First-principles data

B2GP-PLYP-D3(BJ)//ωB97X-D3(BJ) run on electron-induced loss of a singly charged fluorine cation from gas-phase OsOF leaving neutral OsO and 2 free electrons (remark: not checked against measurements; a ground state's spin is unsure; lacks the spin-orbit correction) finished: 0 K thermochemical limit for the reaction = 23.02 eV
r²SCAN run on HfZrO₄ (HZO) (space group Pc, No. 7), H-C pair (Hᵢ–C_O), polar orthorhombic phase, Hf and Zr in alternate (001) planes, charge -1, on the O site with 2 Hf at 2.12 to 2.24 Å and 2 Zr at 2.15 to 2.26 Å finished: mean QTAIM charge q(O) of 2 atoms 3.0 Å from the centre of the defect = -1.33 e, Q_O (Bader, single atom at r = 3.1 Å from the defect centre) = -1.34 e, Q_O (Bader, single atom at r = 3.2 Å from the defect centre) = -1.35 e, Q_Zr (Bader, single atom at r = 3.5 Å from the defect centre) = 2.65 e, Q_O (Bader, single atom at r = 3.6 Å from the defect centre) = -1.33 e, Q_O (Bader, single atom at r = 4.8 Å from the defect centre) = -1.33 e
PBEsol on r2SCAN+rVV10 geometries run on anatase TiO₂:Zr (1 Zr_Ti per 8 f.u.), (001) film at 0% biaxial strain, space group P-42m, the ideal anatase cell's axes a ≤ b (remark: this method missed its lab check) finished: electronic contribution to the permittivity along a = 6.56, electronic dielectric constant ε∞ along b = 6.56, ε∞ (E ∥ c) = 5.95
harmonic transition-state theory on rev-vdW-DF2 run on surface step HCOOH* + Cl* → HCOO* + HCl* on the (111) face of molybdenum (remark: this method missed its lab check on barriers; freeing the products takes more than this barrier; no saddle, and the path may rise further; a reactant or product has no intact minimum) finished: log10(kf/s⁻¹) at 200 °C, per site at unit coverages = 1.1, log10(kf/s⁻¹) at 300 °C, per site at unit coverages = 3.0, log10(kf/s⁻¹) at 400 °C, per site at unit coverages = 4.4
rev-vdW-DF2//r2SCAN+rVV10 run on initially clean monoclinic HfO₂(1̄11) with 3.1 × 10¹⁴ O atoms per cm² replaced, each by 2 Br atoms, 1.31 nm² cell finished: ΔV_vac relative to the unmodified surface, referenced to the bulk-like potential in the slab interior = 0.98 eV
r2SCAN-D4//ωB97X-D3(BJ) run on gas-phase dissociative electron attachment e⁻ + IrMe(CO)3 → IrMe(CO)2⁻ + CO (remark: not checked against measurements) finished: 0 K thermochemical limit for the reaction = 0.23 eV
GGA-PBEsol run on perovskite SrZrO3 with 2 Ba for Sr in 8 formula units, one quasi-random cell, stress-free, space group P21/m, pseudocubic axes a ≤ b ≤ c (remark: the same calculation in PBEsol on the r2SCAN+rVV10 structure missed its lab check) finished: electronic contribution to the permittivity along a = 4.72, electronic dielectric constant ε∞ along b = 4.74, ε∞ (E ∥ c) = 4.77
harmonic transition-state theory on rev-vdW-DF2 run on CH₃CO* dissociation to CH₂CO* + H* at the (0001) surface of ruthenium (remark: this method missed its lab check on barriers) finished: log10(k1/s⁻¹), forward step, T = 200 °C = 8.7, log10(k1/s⁻¹), forward step, T = 300 °C = 9.2, log10(k1/s⁻¹), forward step, T = 400 °C = 9.6, log₁₀(k_−1/s⁻¹), reverse step, per site with θ = 1 for each reacting adsorbate, T = 300 °C = 7.3
r2SCAN+rVV10 run on pseudomorphic Fe on Ru(0001), 1 monolayer finished: work function (WF) = 4.67 eV, shortest interfacial bond length to substrate Ru = 2.52 Å, Bader charge q per atom, first atomic layer = 0.17 e, absolute Hirshfeld spin moment per atom of the top layer = 3.04 μB, εd − EF (top layer) = -1.33 eV
r²SCAN run on glassy InGaZnO₄, O atom (bonded to 1 In, 2 Ga and 1 Zn; 3.08 Å from the defect) at an O vacancy (charge 0; the missing O was bonded to 1 In, 1 Ga and 2 Zn; nearest metals In at 1.7 Å, Ga at 1.7 Å, Zn at 2.4 Å, Zn at 2.8 Å and In at 3.6 Å) (remark: such values missed their lab check; a learned potential made the glass; the sign means little, as η is near 1) finished: ¹⁷O quadrupole coupling constant (C_Q) = -2.71 MHz, quadrupole asymmetry parameter η = 0.98
ωB97M-V//ωB97X-D3(BJ) run on gaseous RuO2I2⁻, anion of: diiododioxoruthenium finished: ground state multiplicity M = 2
DD-PBE0 on r2SCAN geometries run on an extra Rh atom in hydrogenated amorphous silicon carbide (SiC:H) with 42% H, charge +1, Fermi level at mid-gap, mean over cells' lowest sites (remark: not checked against measurements; the glass is a bond-switching model) finished: solution energy referenced to the isolated Rh atom = -3.39 eV
optB88-vdW//r2SCAN+rVV10 run on clean TiN(100), WF6 adsorbed on a full inhibitor layer of bis(dimethylamino)dimethylsilane (bound by SiMe2(NMe2)2 → SiC4H12N* + C2H6N*; 1.1 per nm²), 1.78 nm² cell (remark: not checked against measurements) finished: molecular adsorption energy (negative if bound) = -3.03 eV
ωB97M-V//ωB97X-D3(BJ) run on gaseous EtSH, name: ethanethiol (remark: not checked against measurements; the ion is at best metastable) finished: AEA to a weakly bound anionic complex of fragments = -0.69 eV, vertical photodetachment energy of the anion (loosely associated fragments) = 2.45 eV
B2GP-PLYP-D3(BJ)//ωB97X-D3(BJ) run on the gas-phase dissociative electron attachment e⁻ + BrO2 → BrO + O⁻ (remark: not checked against measurements) finished: 0 K thermochemical limit for the reaction = 0.77 eV
HSE06-D3//r2SCAN+rVV10 run on AlCl₃ on Ge(100)-(2×1) with each dimer atom capped by a single Cl, coverage 0.78 per nm², intact (remark: not checked against measurements; counts from the monomer, though the vapour can be largely dimers) finished: E_ads (negative for stable adsorption) = -0.98 eV
ωB97X-D3(BJ) run on the reactant complex of the gas-phase protolysis Ir(C2H4)2Cp + HCl → Ir(C2H4)2Cl + CpH, singlet finished: d(Ir–C) for the bond broken by the reaction = 2.21 Å, Mayer bond order of the Ir–C bond broken in the reaction = 1.98, d(H–Cl) for the bond broken by the reaction = 1.31 Å, Mayer bond order of the H–Cl bond broken in the reaction = 0.88, d(Ir–Cl) for the bond formed by the reaction = 3.79 Å, Mayer bond index of the Ir-Cl bond that the reaction creates = 0.03
HSE run on C (carbon) (space group Fd3̄m, No. 227), interstitial Al atom, charge -1 (remark: from a small supercell, whose images affect the defect strongly) finished: on-site force constant of Al along the softest direction = 26.0 eV/Å², on-site IFC of Al (intermediate axis) = 36.7 eV/Å², on-site IFC of Al (stiffest axis) = 43.3 eV/Å²
ωB97M-V/C-PCM//B3LYP-D4 with no outer waters and a literature proton hydration energy run on [PdCl₂(H₂O)₂] = [PdCl₂(OH)(H₂O)]⁻ + H⁺ in aqueous solution (remark: the same calculation in ωB97M-V/SMD missed its lab check) finished: pKa (25 °C) = 4.0
r²SCAN run on monoclinic zirconia, substitutional Ti impurity at the Zr site, in its lowest form at each charge (remark: not checked against measurements) finished: relaxation volume (charge state -2, electron reservoir at the VBM) = 3.0 Å³, defect relaxation volume in charge state -2 at EF = E_CBM = 2.7 Å³
DD-r2SCAN run on monoclinic gallium oxide, vacancy-vacancy pair (V_O–V_Ga), in its lowest form at each charge (remark: the supercell may bias an open shell's anisotropy; not checked against measurements) finished: slope of the defect formation energy versus biaxial strain in the (001) plane (tensile positive) for charge state 0 = 146 meV/%, strain coefficient of the formation energy for uniaxial stress along [100], tension positive, charge state q = 0 = 26 meV/%
ωB97M-V//ωB97X-D3(BJ) run on gaseous W(OMe)2, name: dimethoxotungsten (remark: a ground state's spin is unsure) finished: ground state multiplicity M = 3
r²SCAN run on ZrN (zirconium nitride) (space group Fm3̄m, No. 225), vacancy-mediated migration of Al, on N's site, paired with a vacancy of N (remark: this method missed its lab check) finished: activation energy of diffusion at a fixed vacancy concentration = 2.32 eV
r2SCAN+rVV10 run on hydrogenated amorphous silicon carbon nitride (SiCN:H) with 39 at.% H (model composition Si₃₆N₂₂C₂₈H₅₄), reaction Si-N + NH3 → Si-NH2 + H-N of one molecule with one Si-N bond, at one 1.77 Å bond picked for a low transition state, with the attacked Si bonded to 2 N and 2 C, and the leaving N to 1 H and 2 Si at angles of 116° and 118° to the bond (remark: this method missed its lab check on reaction energies; the glass is a bond-switching model) finished: ΔE_rxn (vs. free molecule + empty glass, negative = favourable) = -0.30 eV
r2SCAN-D4//ωB97X-D3(BJ) run on the gas-phase dissociative ionization e⁻ + RuMeF3 → RuMeF2 + F⁺ + 2 e⁻ (remark: not checked against measurements; a ground state's spin is unsure) finished: 0 K thermochemical limit for the reaction = 21.08 eV
r2SCAN+rVV10 run on Ag on Pd's site beside a vacancy of Se in free-standing monolayer PdSe2 (pentagonal) finished: stable charge state at midgap Fermi level = 0.00 e
rev-vdW-DF2//r2SCAN+rVV10 run on Hf(MeCp)2Me(OMe) adsorbed on amorphous SiO2 with 2.1 OSiMe3 and 2.1 OH per nm², coverage 0.69 per nm², intact (remark: not checked against measurements; one small patch, and a learned potential made the glass; the surface is metastable, as it has a lower form) finished: E_ads (negative for stable adsorption) = -0.93 eV
harmonic transition-state theory on rev-vdW-DF2 run on reaction W(CH3C(CH2)(CH3)N)* → W* + CH3C(CH2)(CH3)N* on Si-terminated tetragonal WSi2(112) (remark: this method missed its lab check on barriers; the saddle has no imaginary mode on a rigid slab; the barrier may be too low, as DFT didn't follow the whole path; a much lower path may exist; an earlier saddle may be higher) finished: log10(k1/s⁻¹), forward step, T = 200 °C = -4.3, log10(k1/s⁻¹), forward step, T = 300 °C = -1.5, log10(k1/s⁻¹), forward step, T = 400 °C = 0.5, log₁₀(k_−1/s⁻¹), reverse step, per site with θ = 1 for each reacting adsorbate, T = 300 °C = 3.7
B2GP-PLYP-D3(BJ)//ωB97X-D3(BJ) run on gas-phase dissociative ionization e⁻ + GaMe2Ph → GaMePh + CH3⁺ + 2 e⁻ (remark: not checked against measurements) finished: 0 K thermochemical limit for the reaction = 13.00 eV
PBE0-D3(BJ)//ωB97X-D3(BJ) run on the reactant complex of the gas-phase abstraction TiCl4 + SiH3 → TiCl3 + SiH3Cl, doublet (remark: not checked against measurements) finished: ΔH_298 with respect to the isolated reactants = -5.1 kJ mol⁻¹
DD-PBE0 on HSE06 geometries run on sapphire (alumina), vacancy-Si pair (V_Al–Si_Al), charge 0, spin 1, about C1 symmetry, nucleus: O with 3 Al at 1.77 to 1.85 Å, 3.11 Å from the atom with the most spin (remark: the sign means little, as η is near 1) finished: nuclear quadrupole coupling constant of ¹⁷O = -1.98 MHz
GGA-PBEsol run on (112̄0)-plane 180° domain wall of wz-ZnSe, the armchair inversion boundary, at +3% biaxial strain across the polar axis (remark: not checked against measurements) finished: DW energy = 119.4 mJ/m², domain-wall migration barrier per unit area = 110.1 mJ/m², ΔP across the domain wall = 110.0 μC/cm²